DFT results

When a freestanding (110)-oriented monoclinic ZrO2 (P21/c) thin film with a thickness of 8 cation layers (with 1 × (O replaced by 2 F) on each face per 39 Å² cell) is calculated with r²SCAN+rVV10 (remark: not checked against measurements), the layer-averaged bond length for cation layer 1 (layer 1 outermost, both faces averaged) is 2.085 Å, the layer-averaged bond length for cation layer 2 (layer 1 outermost, both faces averaged) is 2.143 Å, the layer-averaged bond length for cation layer 3 (layer 1 outermost, both faces averaged) is 2.136 Å and the layer-averaged bond length for cation layer 4 (layer 1 outermost, both faces averaged) is 2.143 Å.
When a freestanding (011)-oriented HfO2 thin film 12 cation layers thick, cut from the ferroelectric orthorhombic Pca2_1 phase (polar axis c, bare) is calculated with r²SCAN+rVV10 (remark: not checked against measurements; it may have no barrier to the lower form; only metastable), the mean nearest-neighbor cation–anion distance in cation layer 1 from the polarization's positive face is 2.036 Å, the mean nearest-neighbor cation–anion distance in cation layer 2 from the polarization's positive face is 2.119 Å, the mean nearest-neighbor cation–anion distance in cation layer 3 from the polarization's positive face is 2.111 Å, the mean nearest-neighbor cation–anion distance in cation layer 4 from the polarization's positive face is 2.140 Å, the mean nearest-neighbor cation–anion distance in cation layer 5 from the polarization's positive face is 2.116 Å and the mean nearest-neighbor cation–anion distance in cation layer 6 from the polarization's positive face is 2.118 Å.
We ran r²SCAN+rVV10 on a freestanding (010)-oriented monoclinic Hf0.5Zr0.5O2 (P21/c) thin film with a thickness of 6 cation layers (Hf and Zr in alternate planes, at -3% biaxial strain, bare) (remark: not checked against measurements) and found that its avg. bond length (cation layer no. 1 from the higher-vacuum-level surface) is 2.056 Å, its avg. bond length (cation layer no. 2 from the higher-vacuum-level surface) is 2.111 Å, its avg. bond length (cation layer no. 3 from the higher-vacuum-level surface) is 2.113 Å, its avg. bond length (cation layer no. 4 from the higher-vacuum-level surface) is 2.113 Å, its avg. bond length (cation layer no. 5 from the higher-vacuum-level surface) is 2.113 Å and its avg. bond length (cation layer no. 6 from the higher-vacuum-level surface) is 2.056 Å.
When a free-standing wurtzite (P6_3mc) ZnO(10-10) slab with 6 cation layers (2×1 cell, with 1 H2O taken up on each face per 34 Å² cell) is calculated with r²SCAN+rVV10 (remark: not checked against measurements), the layer-averaged bond length for cation layer 1 (layer 1 outermost, both faces averaged) is 1.951 Å, the layer-averaged bond length for cation layer 2 (layer 1 outermost, both faces averaged) is 1.970 Å and the layer-averaged bond length for cation layer 3 (layer 1 outermost, both faces averaged) is 1.969 Å.